With r2SCAN, we obtain for MgNi14Ir (Amm2) a bare plasma frequency ω$_{pl}$ of 4.16 eV, a root-mean-square Fermi velocity of 2.55 ×10⁵ m/s, a λ × ρ$_{0}$ of 9.57 ×10⁻¹⁶ Ω m², a minimum plasma frequency of 3.82 eV, a max. plasma freq. of 4.41 eV and a figure of merit ρλ along the optimal transport axis of 8.19 ×10⁻¹⁶ Ω m².
Calculations on MnPd6Au3 (Pbam) with r2SCAN yield a d$_{NN}$(Mn–Pd) of 2.71 Å and a d$_{NN}$(Pd–Au) of 2.75 Å.